B2 KI, (110) plane strained biaxially by +2.4%, remaining dimensions unchanged | GGA-PBEsol | mean distance to the nearest neighbour: 3.694 Å | shortest distance from I to its first shell of neighbours: 3.694 Å | longest distance from I to its first shell of neighbours: 3.752 Å
TiSiN2O (#9), (010) plane strained biaxially by +2.4%, remaining dimensions unchanged | r²SCAN | mean distance to the nearest neighbour: 1.727 Å | shortest distance from Ti to its first shell of neighbours: 1.845 Å | longest distance from Ti to its first shell of neighbours: 1.960 Å
Hf2MnNi intermetallic (#123), lattice parameters set to Hf2RuNi values | GGA-PBEsol | mean distance to the nearest neighbour: 2.733 Å | mean distance from the Mn site to its 8 nearest neighbours: 2.718 Å
rubidium cadmium hafnium selenide Rb2CdHfSe4 (#187), (0001) plane strained biaxially by +1.5%, remaining dimensions unchanged | GGA-PBE | mean distance to the nearest neighbour: 2.797 Å | shortest distance from Se to its first shell of neighbours: 2.528 Å | longest distance from Se to its first shell of neighbours: 2.768 Å
ordered In0.125Al0.875P0.625As0.375 (#8), lattice parameters set to InGa7P5As3 values | GGA-PBE | mean distance to the nearest neighbour: 2.414 Å | mean distance from the Al site to its 4 nearest neighbours: 2.434 Å
SnSeTe, 2D form, lattice parameters set to ZrSeTe values | GGA-PBEsol | mean distance to the nearest neighbour: 2.775 Å | height between the outermost atoms: 3.476 Å | mean distance from the Sn site to its 6 nearest neighbours: 2.807 Å
ordered AlTe0.5Se0.5 (#69), lattice parameters set to Ga2TeSe values | GGA-PBE | mean distance to the nearest neighbour: 2.704 Å | mean distance from the Al site to its first shell of neighbours: 3.144 Å
PbSnSTe (Pmm2), +3% biaxial strain in the (001) plane, other dimensions held | r²SCAN | mean distance to the nearest neighbour: 2.978 Å | shortest distance from Pb to its first shell of neighbours: 3.213 Å | longest distance from Pb to its first shell of neighbours: 3.238 Å
WCo (P-6m2), on the lattice of WRu | GGA-PBEsol | mean distance to the nearest neighbour: 2.724 Å | mean distance from the Co site to its 12 nearest neighbours: 2.739 Å
Y2PCl3 (#123), +3% strain along [110], no Poisson relaxation | GGA-PBEsol | mean distance to the nearest neighbour: 2.669 Å | shortest distance from Y to its first shell of neighbours: 2.615 Å | longest distance from Y to its first shell of neighbours: 2.777 Å
manganese nickel gold antimonide Mn2NiAuSb2 (#160), (0001) plane strained biaxially by +1%, remaining dimensions unchanged | GGA-PBE | mean distance to the nearest neighbour: 2.608 Å | shortest distance from Au to its first shell of neighbours: 2.737 Å | longest distance from Au to its first shell of neighbours: 2.851 Å
ordered Mg0.5Cd0.5S (#166), -2.4% strain along [11-20], no Poisson relaxation | GGA-PBE | mean distance to the nearest neighbour: 2.628 Å | shortest distance from Cd to its first shell of neighbours: 2.707 Å | longest distance from Cd to its first shell of neighbours: 2.734 Å
ordered Sc0.6Al0.4N (#139), applied [110]–[001] shear of +3.38% | GGA-PBEsol | mean distance to the nearest neighbour: 2.112 Å | shortest distance from N to its first shell of neighbours: 2.087 Å | longest distance from N to its first shell of neighbours: 2.315 Å
ordered Hg0.5Zn0.5Al3 (#123), (110) plane strained biaxially by +2.4%, remaining dimensions unchanged | r²SCAN | mean distance to the nearest neighbour: 2.849 Å | shortest distance from Zn to its first shell of neighbours: 2.843 Å | longest distance from Zn to its first shell of neighbours: 2.937 Å
L12 TaIr3 (Pm-3m), +2.25% biaxial strain in the (001) plane, other dimensions held | r²SCAN | mean distance to the nearest neighbour: 2.792 Å | shortest distance from Ir to its first shell of neighbours: 2.792 Å | longest distance from Ir to its first shell of neighbours: 2.823 Å
ordered InGa0.5Al0.5O3 (#146), -2.25% strain along [1-100], no Poisson relaxation | GGA-PBEsol | mean distance to the nearest neighbour: 1.941 Å | shortest distance from Ga to its first shell of neighbours: 1.927 Å | longest distance from Ga to its first shell of neighbours: 2.086 Å
ordered PbS0.25Se0.75 (#123), -4.5% strain along [001], no Poisson relaxation | GGA-PBEsol | mean distance to the nearest neighbour: 2.882 Å | shortest distance from Pb to its first shell of neighbours: 2.840 Å | longest distance from Pb to its first shell of neighbours: 3.026 Å
copper indium telluride CuInTe2 (#156) | GGA-PBE | mean distance to the nearest neighbour: 2.668 Å | lattice constant a: 4.422 Å | lattice constant c: 7.337 Å | mean distance from the Te site to its 4 nearest neighbours: 2.746 Å
titanium germanide TiGe (#129), lattice parameters set to TiCu values | GGA-PBEsol | mean distance to the nearest neighbour: 2.601 Å | mean distance from the Ge site to its 9 nearest neighbours: 2.659 Å
TiVAl2 intermetallic (#47), lattice parameters set to TiVSi2 values | GGA-PBEsol | mean distance to the nearest neighbour: 2.534 Å | mean distance from the Al site to its 12 nearest neighbours: 2.679 Å
SrPbSn2O6 (Pmm2), on the lattice of BaPbSn2O6 | GGA-PBE | mean distance to the nearest neighbour: 2.183 Å | mean distance from the Sr site to its 12 nearest neighbours: 2.917 Å
ZrPtS4 (P2/m), +2% uniaxial strain along [010], other dimensions held | PBE+D3(BJ) | mean distance to the nearest neighbour: 2.455 Å | shortest distance from S to its first shell of neighbours: 2.432 Å | longest distance from S to its first shell of neighbours: 2.568 Å
InBiPBr, 2D form | GGA-PBEsol | mean distance to the nearest neighbour: 2.805 Å | height between the outermost atoms: 4.882 Å | lattice constant a: 4.006 Å | mean distance from the Br site to its 3 nearest neighbours: 2.884 Å
PrAu2Cd (Fm-3m), +2.25% biaxial strain in the (001) plane, other dimensions held | GGA-PBEsol (remark: not the ground state) | mean distance to the nearest neighbour: 3.069 Å | shortest distance from Au to its first shell of neighbours: 3.069 Å | longest distance from Au to its first shell of neighbours: 3.069 Å
AgCu (P3m1), -2.25% biaxial strain in the (11-20) plane, other dimensions held | r²SCAN | mean distance to the nearest neighbour: 2.560 Å | shortest distance from Cu to its first shell of neighbours: 2.451 Å | longest distance from Cu to its first shell of neighbours: 2.769 Å
ordered GaTe0.25Se0.5S0.25 (#156), (0001) plane strained biaxially by +3%, remaining dimensions unchanged | PBE+D3(BJ) | mean distance to the nearest neighbour: 2.501 Å | shortest distance from S to its first shell of neighbours: 2.457 Å | longest distance from S to its first shell of neighbours: 2.457 Å
moissanite-6H (SiC), +3% strain along [0001], no Poisson relaxation | GGA-PBEsol | mean distance to the nearest neighbour: 1.899 Å | shortest distance from C to its first shell of neighbours: 1.898 Å | longest distance from C to its first shell of neighbours: 1.943 Å
lutetium cobalt manganese silicide LuCoMnSi2 (#119), lattice parameters set to PrCoMnSi2 values | GGA-PBEsol | mean distance to the nearest neighbour: 2.431 Å | mean distance from the Lu site to its 18 nearest neighbours: 3.116 Å
SnSi6C3 (#8), applied [100]–[010] shear of +5.4% | r²SCAN | mean distance to the nearest neighbour: 1.934 Å | shortest distance from C to its first shell of neighbours: 1.681 Å | longest distance from C to its first shell of neighbours: 1.933 Å
NiO, sheet | r²SCAN | mean distance to the nearest neighbour: 1.910 Å | height between the outermost atoms: 0.000 Å | lattice constant a: 2.701 Å | mean distance from the Ni site to its 4 nearest neighbours: 1.910 Å
Ge4SSe2Te (Pm), +3.38% shear strain between [100] and [010] | rev-vdW-DF2 | mean distance to the nearest neighbour: 2.555 Å | shortest distance from Se to its first shell of neighbours: 2.580 Å | longest distance from Se to its first shell of neighbours: 2.625 Å
InAlPSb (Pmm2), on the lattice of GaAlPSb | GGA-PBE | mean distance to the nearest neighbour: 2.460 Å | mean distance from the In site to its 4 nearest neighbours: 2.616 Å